{"compound": "KAlSbH", "space_group": "No. 160", "system": "(0001) plane strained biaxially by -2%", "method": "WC", "energy relative to the unstrained structure [meV/atom]": 5.510, "average in-plane stress (tensile positive) [GPa]": -1.812}